{"formula": "RhRu2O6", "sg": "C2/m", "xc": "r²SCAN", "cell volume per atom [A^3/atom]": 10}
{"formula": "SrPt", "sg": "Cmcm", "xc": "r²SCAN", "cell volume per atom [A^3/atom]": 26}